DFT results

We ran r²SCAN on a dilute Ta solute in MnFeGe [P-3m1] (remark: it replaces Mn) and found that its heat of solution ΔH_sol at the solubility limit is 0.40 eV and its solute relaxation volume is 6.4 Å³ per solute atom. When a dilute Y solute in SnCu₃ [P6₃/mmc, no. 194] is calculated with r²SCAN (remark: it replaces Sn), the heat of solution ΔH_sol at the solubility limit is 1.56 eV and the solute relaxation volume is 9.3 Å³ per solute atom. When a dilute Ir solute in Hf₆CO [P3̄1c, no. 163] is calculated with r²SCAN (remark: it replaces O), the heat of solution ΔH_sol at the solubility limit is 2.86 eV and the solute relaxation volume is 18.8 Å³ per solute atom. We ran r²SCAN on a dilute Si solute in Fe₂CoSe₄ [C2/m, no. 12] (remark: it replaces Fe) and found that its heat of solution ΔH_sol at the solubility limit is 0.81 eV and its solute relaxation volume is 7.1 Å³ per solute atom. When a dilute Bi solute in orthorhombic Co₂Si is calculated with r²SCAN (remark: it replaces Si), the heat of solution ΔH_sol at the solubility limit is 3.41 eV and the solute relaxation volume is 13.5 Å³ per solute atom. When a dilute P solute in BaMg2Ge2 [I4/mmm] is calculated with r²SCAN (remark: it replaces Ge), the heat of solution ΔH_sol at the solubility limit is 0.64 eV and the solute relaxation volume is 1.0 Å³ per solute atom. We ran r²SCAN on a dilute Ag solute in Mn5Si3-type Zr₅Si₃ (remark: it replaces Si) and found that its heat of solution ΔH_sol at the solubility limit is 0.88 eV and its solute relaxation volume is 5.2 Å³ per solute atom. When a dilute Sb solute in Rh₂SrGe₂ [I4/mmm, no. 139] is calculated with r²SCAN (remark: it replaces Ge), the heat of solution ΔH_sol at the solubility limit is 0.23 eV and the solute relaxation volume is 7.5 Å³ per solute atom. We ran r²SCAN on a dilute Mg solute on Nb's site in Nb2C [Pnma] and found that its heat of solution ΔH_sol at the solubility limit is 1.81 eV and its solute relaxation volume is 0.5 Å³ per solute atom. When a dilute Sb solute in Pd₃Te₂ [Cmcm, no. 63] is calculated with r²SCAN (remark: it replaces Te), the heat of solution ΔH_sol at the solubility limit is 0.15 eV and the solute relaxation volume is -1.8 Å³ per solute atom. We ran r²SCAN on a dilute tantalum-on-tungsten substitution in W₂C [P3̄1m, no. 162] and found that its heat of solution ΔH_sol at the solubility limit is -0.15 eV and its solute relaxation volume is 1.7 Å³ per solute atom. We ran r²SCAN on a dilute Cu solute in D023-Ga₃Zr (remark: it replaces Ga) and found that its heat of solution ΔH_sol at the solubility limit is -0.07 eV and its solute relaxation volume is -3.8 Å³ per solute atom. We ran r²SCAN on a dilute Te solute in CuNi₃ [Pm3̄m, no. 221] (remark: it replaces Cu) and found that its heat of solution ΔH_sol at the solubility limit is 0.73 eV and its solute relaxation volume is 8.2 Å³ per solute atom. We ran r²SCAN on a dilute In solute in epsilon-Ag3Sn [Pmmn] (remark: it replaces Sn) and found that its heat of solution ΔH_sol at the solubility limit is -0.03 eV and its solute relaxation volume is -2.1 Å³ per solute atom. When a dilute B solute on Si's site in V5Si3 [I4/mcm] is calculated with r²SCAN, the heat of solution ΔH_sol at the solubility limit is 0.74 eV and the solute relaxation volume is -7.2 Å³ per solute atom. When a dilute Mn solute in In₂PdSr [Cmcm, no. 63] is calculated with r²SCAN (remark: it replaces In), the heat of solution ΔH_sol at the solubility limit is 0.38 eV, the solute relaxation volume is -1.2 Å³ per solute atom and the impurity magnetic moment is 4.3 μB. We ran r²SCAN on a dilute Bi solute in CaIrO3 [Cmcm] (remark: it replaces Ca) and found that its heat of solution ΔH_sol at the solubility limit is 0.58 eV and its solute relaxation volume is 4.2 Å³ per solute atom. We ran r²SCAN on a dilute Al solute in Ti7TaN8 [Fm-3m] (remark: it replaces Ta) and found that its heat of solution ΔH_sol at the solubility limit is 0.50 eV and its solute relaxation volume is -4.5 Å³ per solute atom. We ran r²SCAN on a dilute Ir solute in Ni₃B [Pnma, no. 62] (remark: it replaces Ni) and found that its heat of solution ΔH_sol at the solubility limit is 0.12 eV and its solute relaxation volume is 4.5 Å³ per solute atom. We ran r²SCAN on a dilute Al solute in InCu₂Pd₅Ca₂ [P4/mbm, no. 127] (remark: it replaces Cu) and found that its heat of solution ΔH_sol at the solubility limit is 0.37 eV and its solute relaxation volume is 3.3 Å³ per solute atom. We ran r²SCAN on a dilute Co solute in hexagonal WC [P6̄m2, no. 187] (remark: it replaces W) and found that its heat of solution ΔH_sol at the solubility limit is 2.70 eV, its solute relaxation volume is -3.1 Å³ per solute atom and its impurity magnetic moment is 1.2 μB. We ran r²SCAN on a dilute Rh solute in L12 Al₃Sc [Pm3̄m, no. 221] (remark: it replaces Al) and found that its heat of solution ΔH_sol at the solubility limit is 0.71 eV and its solute relaxation volume is -2.9 Å³ per solute atom. We ran r²SCAN on a dilute Sr solute in Al₂Nb₃C [P4₁32, no. 213] (remark: it replaces Nb) and found that its heat of solution ΔH_sol at the solubility limit is 4.30 eV and its solute relaxation volume is 13.8 Å³ per solute atom. We ran r²SCAN on a dilute Zr solute in C49 TiSi₂ (remark: it replaces Ti) and found that its heat of solution ΔH_sol at the solubility limit is 0.36 eV and its solute relaxation volume is 7.6 Å³ per solute atom. We ran r²SCAN on a dilute Si solute in ScSbSe [P4/nmm, no. 129] (remark: it replaces Se) and found that its heat of solution ΔH_sol at the solubility limit is 0.63 eV and its solute relaxation volume is -0.3 Å³ per solute atom. When a dilute boron-on-silicon substitution in ordered TiGe₀.₅Si₁.₅ [Pmmn, no. 59] is calculated with r²SCAN, the heat of solution ΔH_sol at the solubility limit is 1.47 eV and the solute relaxation volume is -7.5 Å³ per solute atom. We ran r²SCAN on a dilute Ir solute in PtNiSi₂ [P2₁/m, no. 11] (remark: it replaces Ni) and found that its heat of solution ΔH_sol at the solubility limit is 0.00 eV and its solute relaxation volume is 4.2 Å³ per solute atom. When a dilute Hf solute in GaSc₃N [Pm3̄m, no. 221] is calculated with r²SCAN (remark: it replaces Sc), the heat of solution ΔH_sol at the solubility limit is 0.42 eV and the solute relaxation volume is -0.6 Å³ per solute atom. When a dilute Mn solute in CuZr₂ [I4/mmm, no. 139] is calculated with r²SCAN (remark: it replaces Cu), the heat of solution ΔH_sol at the solubility limit is 0.68 eV, the solute relaxation volume is 2.7 Å³ per solute atom and the impurity magnetic moment is 3.5 μB. We ran r²SCAN on a dilute Al solute in LaB₂C₂ [P4/mbm, no. 127] (remark: it replaces B) and found that its heat of solution ΔH_sol at the solubility limit is 2.33 eV and its solute relaxation volume is 13.5 Å³ per solute atom. When a dilute Zn solute in 1T-TiSe₂ [P3̄m1, no. 164] is calculated with r2SCAN+rVV10 (remark: it replaces Ti), the heat of solution ΔH_sol at the solubility limit is 1.52 eV and the solute relaxation volume is 0.1 Å³ per solute atom. We ran r²SCAN on a dilute Y solute in RuSrO₃ [Pnma, no. 62] (remark: it replaces Ru) and found that its heat of solution ΔH_sol at the solubility limit is 0.48 eV and its solute relaxation volume is 14.7 Å³ per solute atom.